Computed values

1. BeMgSi2P4 [#82]: HSE06 net moment 0.00 μB per atom
2. Al2Pt2Ca [#139]: r²SCAN net moment 0.00 μB per atom